Simulation summary

Formula & Space group & System & Functional & Remark & Result \\
\hline
Al(CH3)2* dissociation into Al(CH3)* and CH3* on Ru(10-15) & - & - & harmonic transition-state theory on optB88-vdW//rev-vdW-DF2 & the same calculation in rev-vdW-DF2 missed its lab check on barriers & log10(kf/s⁻¹) at 200 °C 12.6; log10(kf/s⁻¹) at 300 °C 12.7; log10(kf/s⁻¹) at 400 °C 12.7; log₁₀(k_−1/s⁻¹), reverse step, per site with θ = 1 for each reacting adsorbate, T = 300 °C 7.1 \\
Σ51 (117)[1-10] symmetric tilt grain boundary in CsCl-type RuAl & - & - & r²SCAN & not checked against measurements & work of decohesion to relaxed, pristine free surfaces 3.99 J/m^2; bulk cleavage energy on the grain boundary planes 5.54 J/m^2 \\
clean MgO(100) surface & - & ligand transfer O* + SF4 → O-SF3* + F*, which hands F to a top Mg atom (originally bonded to 5 O), 1.41 nm² cell & r2SCAN+rVV10 & - & d_F-Mg (new bond, product) 1.82 angstrom; d_S-O (new bond, product) 1.53 angstrom \\
alpha-quartz germanium dioxide & - & ruthenium interstitial (Ru_i) & HSE06 & a lower state may be missing; a charge may not be stable; this method missed its lab check on levels & ZPL position for hole capture by a center of charge +1 3.63 eV; E_rel (h⁺ capture at q = +1) 3.23 eV \\
unsaturated As bond with As, Ga and In back-bonds, one each, near the interface of Al2O3 on As-terminated In0.5Ga0.5As(001) & - & 1.3 Å into the In0.5Ga0.5As from interface 1, the upper As-terminated (001) face of In0.5Ga0.5As against Al2O3, total charge 0, reaction: As-H → bare As + H in a nearby bond & HSE06 & one path at one site in one model; the bonds that change differ from those named; a higher saddle may be missing; not checked against measurements & forward reaction barrier 1.23 eV; back-reaction barrier, Eb,rev 0.78 eV \\
monoclinic hafnium oxide & P2_1/c, monoclinic & substitutional niobium on the hafnium site (Nb_Hf), net spin 1 μB at charge 0 and 2 μB at charge -1 & HSE06 & the host also self-traps holes; such values missed their lab check & PL FWHM (0 K, hole capture, initial charge -1) 0.55 eV \\
clean (110) facet of W & - & reaction HfCp(NMe2)3 → C11H22HfN3* + H* (by C-H scission; HfCp(NMe2)3 = (cyclopentadienyl)tris(dimethylamido)hafnium) at a full inhibitor layer of trichloro(propyl)silane (bound by Si(nPr)Cl3 → SiC3H7* + 3 Cl*; 1.3 per nm²), 1.48 nm² cell, gas at 10 Pa & transition-state theory on r2SCAN+rVV10 & not checked against measurements; the inhibitors move aside, over an unknown barrier; with estimated vibrations & Arrhenius Ea of the reaction from the adsorbed state at 250 °C 0.56 eV; log10 A (s⁻¹), reaction from the adsorbed state, 250 °C 13.1; log k (base 10, k in s⁻¹) for the surface reaction from the adsorbed state at 250 °C 7.8; log10 of the reverse rate constant in s⁻¹ at 250 °C 2.0; decadic logarithm of the reaction probability per incident molecule at 250 °C -5.7 \\
copper & Fm-3m, cubic & free-standing (111) nanofilm (thickness 1.86 nm), 9 atomic layers, with 9 N atoms/nm² adsorbed in an ordered layer on the top face, 300 K, current along [10-1] & RPBE on rescaled r2SCAN geometries & not checked against measurements & ballistic electrical conductance per unit width with a rigid -0.2 eV shift of the Fermi level 17.6 G₀/nm; ballistic electrical conductance per unit width with a rigid -0.1 eV shift of the Fermi level 18.1 G₀/nm; ballistic electrical conductance per unit width with a rigid +0.1 eV shift of the Fermi level 18.0 G₀/nm; ballistic electrical conductance per unit width with a rigid +0.2 eV shift of the Fermi level 17.3 G₀/nm \\